Compound & Space group & Case & Theory & Remark & Result & experiment \\
\hline
Mg$_{2}$STe & P3m1 & -3% axial strain along [0001] at fixed cross-section & DFT-PBEsol & - & strain energy per atom 5.128 meV/atom; uniaxial stress (tension positive) -1.976 GPa & - \\
MgPb2I6 & C2/m & -1.5% uniaxial strain along [010] & optB88-vdW & - & calculated minimum direct band gap 2.630 eV & - \\
HfIrPtAu & Pmmm & - & DFT-HSE06 & - & bulk elastic modulus 239 GPa & - \\
Mg3Hg2Te5 & R3m & at 1 GPa & DFT-HSE06 & without LO-TO splitting & highest Γ-point phonon frequency 280 cm^-1 & - \\
Ru$_{3}$As$_{7}$P$_{5}$ & P1 & uniaxial strain ∥ [010]: +2% & PET-MAD-S 1.6 (machine-learned potential) & - & atomic volume 18 Å3/atom & - \\
Ba$_{2}$SrMgS$_{4}$ & Cmmm & - & GW (G₀W₀@r2SCAN) & - & calculated minimum direct band gap 3.715 eV & - \\
K$_{2}$CdSnS$_{4}$ & I$\bar{4}$2m & biaxially strained by +1% in the (110) plane & DFT-HSE06 & - & calculated band gap 3.1 eV & unstrained K2CdSnS4 (monoclinic): band gap = 2.2 eV \\
Ga$_{4}$Te$_{3}$SSe$_{2}$ & Cm & - & DFT-HSE06 & - & atomic volume 32 Å3/atom & - \\
Cs$_{2}$RbI$_{3}$ & P$\bar{3}$m1 & - & mBEEF & - & atomic volume 58 Å3/atom & - \\
LaPdSi & P$\bar{6}$m2 & uniaxial strain ∥ [1$\bar{1}$00]: -2.4% & HISS+SOC & - & calculated band gap 0.0 eV & - \\
YGaF$_{6}$ & Fm$\bar{3}$m & - & PET-MAD-S 1.6 (machine-learned potential) & - & atomic volume 17 Å3/atom & - \\
Pt3TeSSe4 & P3m1 & - & HSE06+D3(BJ) & doubtful: it relaxed to a cell whose proportions differ from the given one's by over 8% & bulk elastic modulus 79 GPa & - \\